1. AlAg4 in I4/m, tetragonal: GGA-PBEsol volume per atom 16.3 Å³/atom